Computed values

When a substitutional Zn impurity at the Bi site in rhombohedral Bi₂Se₃ is calculated with DD-RSH-CAM, the dNN(Zn–Se) at q = -1 is 2.44 angstrom and the magnitude of the Zn displacement from its lattice site for defect charge -1 is 1.02 angstrom.